Calculated properties

formula  system  theory  remark  net GPC (Nb, 200 °C) [atoms/nm²]  net GPC (Si, 200 °C) [atoms/nm²]  net GPC (Nb, 300 °C) [atoms/nm²]  net GPC (Si, 300 °C) [atoms/nm²]  net GPC (Nb, 400 °C) [atoms/nm²]  net GPC (Si, 400 °C) [atoms/nm²]
NbSi2 thermal ALD with alternating NbF5 and SiH3N(CH3)2 pulses, NbF5 first, on Si-terminated NbSi2(10-12)  doses: 10 Pa for 2 s then 100 Pa for 10 s, with 5 s purges  a mean-field microkinetic model on rev-vdW-DF2 (worse than guessing on published processes)  this model missed its lab check; some by-products' volatility is assumed; saturation is unsure, as dense layers rebuild the surface; self-limited growth, with solid C favoured  1.8  3.5  0.25  0.50  3.2  6.4